Crystal  System  Functional  Remark  Mean ICOHP for H-N pairs where the added H binds to 1 N [eV]  Mean H-N bond order (ICOBI) for added H bonded to 1 N
AlN(0001) with 3 F per 4 outermost Al atoms, after adsorbing 4.0 HF per nm²  A = 1.00 nm² per surface cell  r²SCAN+rVV10  a rebuilt layer, which a real surface needn't reach; from a provisional projection; the polar slab has an unscreened field  -8.80  0.83
restructured amorphous Si$_3$N$_4$ surface with F and NH, at a HF coverage of 3.4 nm⁻²  A = 1.16 nm² per surface cell  r²SCAN+rVV10  a rebuilt layer, which a real surface needn't reach; from a provisional projection; one patch of a glass that a learned potential made  -8.93  0.83